| Formula | Symmetry | Theory | Result |
|---|---|---|---|
| tetragonal phosphorus oxynitride (PON) | P4<sub>1</sub> | DFT-r2SCAN | fully quasi-harmonic mean linear thermal expansivity at T = 300 K computed with r2SCAN 5.9 10⁻⁶/K; absolute ratio of negative- to positive-Grüneisen mode contributions to thermal expansion at 300 K, calculated with r²SCAN 0.00 % |
| Li6BeO4 | P63mc | DFT-r2SCAN | fully quasi-harmonic mean linear thermal expansivity at T = 300 K computed with r2SCAN 18.4 10⁻⁶/K; absolute ratio of negative- to positive-Grüneisen mode contributions to thermal expansion at 300 K, calculated with r²SCAN 0.00 %; r2SCAN mismatch in average coefficient of linear thermal expansion at 300 K against a target of 17 × 10⁻⁶/K 0.3 10⁻⁶/K |
| orthorhombic gallium antimonate (GaSbO<sub>4</sub>) | Cmmm | DFT-r2SCAN | fully quasi-harmonic mean linear thermal expansivity at T = 300 K computed with r2SCAN 5.4 10⁻⁶/K; absolute ratio of negative- to positive-Grüneisen mode contributions to thermal expansion at 300 K, calculated with r²SCAN 1 %; phonon thermal conductivity divided by linear expansion coefficient at 300 K from r2SCAN 6.25 MW/m |
| orthorhombic cadmium thioaluminate (CdAl<sub>2</sub>S<sub>4</sub>) | Cmcm | DFT-r2SCAN | fully quasi-harmonic mean linear thermal expansivity at T = 300 K computed with r2SCAN 8.4 10⁻⁶/K; absolute ratio of negative- to positive-Grüneisen mode contributions to thermal expansion at 300 K, calculated with r²SCAN 2 % |
| orthorhombic Hf<sub>2</sub>NbAl | Cmcm | DFT-r2SCAN | fully quasi-harmonic mean linear thermal expansivity at T = 300 K computed with r2SCAN 7.9 10⁻⁶/K; absolute ratio of negative- to positive-Grüneisen mode contributions to thermal expansion at 300 K, calculated with r²SCAN 0.00 %; r2SCAN mismatch in average coefficient of linear thermal expansion over 300–1000 K against a target of 8 × 10⁻⁶/K 0.2 10⁻⁶/K |
| rhombohedral BeGaBO<sub>4</sub> | R3 | DFT-r2SCAN | fully quasi-harmonic mean linear thermal expansivity at T = 300 K computed with r2SCAN 2.5 10⁻⁶/K; absolute ratio of negative- to positive-Grüneisen mode contributions to thermal expansion at 300 K, calculated with r²SCAN 12 %; phonon thermal conductivity divided by linear expansion coefficient at 300 K from r2SCAN 8.92 MW/m |
| rhombohedral Li<sub>4</sub>NiGa<sub>2</sub> | R-3m | DFT-r2SCAN | fully quasi-harmonic mean linear thermal expansivity at T = 300 K computed with r2SCAN 36.8 10⁻⁶/K; absolute ratio of negative- to positive-Grüneisen mode contributions to thermal expansion at 300 K, calculated with r²SCAN 0.00 %; E·⟨α<sub>L</sub>⟩² (⟨α<sub>L</sub>⟩ from r2SCAN at T = 300 K) 70.4 J/(m³ K²) |
| hexagonal ScHfInN | P-6m2 | DFT-r2SCAN | fully quasi-harmonic mean linear thermal expansivity at T = 300 K computed with r2SCAN 8.2 10⁻⁶/K; absolute ratio of negative- to positive-Grüneisen mode contributions to thermal expansion at 300 K, calculated with r²SCAN 0.00 % |